Computed values

dissociation step *CH3C(C)O → *CH3CO + *C on the (0001) facet of Ru by RPBE//rev-vdW-DF2 -> activation barrier from the adsorbed reactant 0.51 eV
hydroxylated α-cristobalite SiO2(101) (single silanols, 4.9 OH/nm²), C atom (in C2H6In; bonded to 3 H and In; one of 2 alike) of the adsorbed product of the step O-H* + InMe3 → O-InMe2* + CH4, adsorption density 0.61 nm⁻² by PBEsol ΔSCF on r²SCAN+rVV10 geometries (remark: its lab check passed, but had no case like this; the product may have lower forms) -> core-level C 1s binding energy (from the vacuum level of the adsorbate-free surface, calibrated to one measured line) 289.43 eV
ZnInGaO4 (indium gallium zinc oxide) (R3m), Cr substitutional on Zn (CrZn) by r²SCAN with HSE06 band edges (remark: the carriers may be the host's own; a charge may not be stable; a further charge may be stable; this method missed its lab check) -> highest stable charge 4 e
HfO2 (hafnia) (Pca21), Sn substitutional on Hf (SnHf) by HSE06 (remark: this charge state isn't settled) -> distance from the Sn atom to its nearest neighbour, O (charge +2) 2.00 Å, displacement of the Sn atom from the lattice site (charge +2) 0.18 Å, distance from the Sn atom to its nearest neighbour, O (charge 0) 2.01 Å, displacement of the Sn atom from the lattice site (charge 0) 0.07 Å, distance from the Sn atom to its nearest neighbour, O (charge -2) 2.16 Å, displacement of the Sn atom from the lattice site (charge -2) 0.14 Å